Computed values

WMo3C2 in P2, neutral molybdenum self-interstitial, 24-atom simulation cell, with respect to the elemental phases by GGA-PBEsol => defect formation enthalpy ΔHf 6.29 eV
LiFeSiO4 in Pc, neutral oxygen vacancy defect (site 2 of 4), 28-atom simulation cell, with respect to the elemental phases by HSE => defect formation enthalpy ΔHf 5.19 eV
Ca2TiPt3Si4 in P-4m2, neutral silicon self-interstitial, 30-atom simulation cell, with respect to the elemental phases by SevenNet-0 (machine-learned potential) => defect formation enthalpy ΔHf 0.78 eV
NaAgGa2S4 in I-4, neutral gallium vacancy defect (site 2 of 2), 32-atom simulation cell, with respect to the elemental phases by optPBE-vdW (remark: doubtful: it includes the strain energy of another functional's geometry) => defect formation enthalpy ΔHf 4.51 eV
LaPt3Sb in I4mm, neutral antimony self-interstitial, 25-atom simulation cell, with respect to the elemental phases by r2SCAN+SOC (remark: doubtful: it includes the strain energy of another functional's geometry) => defect formation enthalpy ΔHf 1.33 eV
TaSn3S2Se6 in P3m1, neutral sulfur vacancy defect (next to 3 Ta), 36-atom simulation cell, with respect to the elemental phases by r2SCAN+D3(BJ) => defect formation enthalpy ΔHf 2.94 eV
Y2Rh3PdIn2 in P3m1, neutral antisite palladium on the rhodium sublattice (next to 3 In, 1 Pd, 3 Rh and 4 Y), 32-atom simulation cell, with respect to the elemental phases by r2SCAN+SOC => defect formation enthalpy ΔHf -0.48 eV
Fe3Co4 in I4/mmm, neutral antisite cobalt on the iron sublattice (site 1 of 2), supercell of 35 atoms, under iron-rich conditions by GGA-PBEsol => defect formation enthalpy ΔHf 0.35 eV
lithium monoarsenide in P21/c, neutral hydrogen interstitial, supercell of 32 atoms, under lithium-rich conditions by HSE (remark: doubtful: it includes the strain energy of another functional's geometry) => defect formation enthalpy ΔHf 1.41 eV
MgHg2STe2 in Cm, neutral Hg vacancy (next to 2 S and 2 Te), 36-atom cell, from the pure elements by r2SCAN+D3(BJ)-ATM+SOC (remark: doubtful: it includes the strain energy of another functional's geometry) => defect formation enthalpy ΔHf 1.67 eV
Ti2NbPd in P4/mmm, neutral niobium vacancy defect, 32-atom simulation cell, with respect to the elemental phases by r2SCAN+SOC (remark: doubtful: it includes the strain energy of another functional's geometry) => defect formation enthalpy ΔHf 2.69 eV
Cd5HgSe3Te3 in P3m1, neutral tellurium vacancy defect (site 2 of 3), 36-atom simulation cell, with respect to the elemental phases by HSE (remark: doubtful: two programs disagree under PBEsol) => defect formation enthalpy ΔHf 2.22 eV
TiNb2WAl12 in Cmm2, neutral aluminum vacancy defect (next to 8 Al, 3 Nb and 1 W), 48-atom simulation cell, with respect to the elemental phases by PET-MAD-S 1.6 (machine-learned potential) => defect formation enthalpy ΔHf 1.88 eV
V6MnRu in Amm2, neutral antisite vanadium on the ruthenium sublattice, 32-atom simulation cell, with respect to the elemental phases by MACE-MPA-0 (machine-learned potential) => defect formation enthalpy ΔHf 0.82 eV
Sr2NiAuN in P4/mmm, neutral nitrogen vacancy defect, 30-atom simulation cell, with respect to the elemental phases by r²SCAN => defect formation enthalpy ΔHf 3.09 eV
HgZn2SeTe2 in P1, neutral selenium vacancy defect (site 1 of 2), 24-atom simulation cell, with respect to the elemental phases by GGA-PBEsol => defect formation enthalpy ΔHf 1.99 eV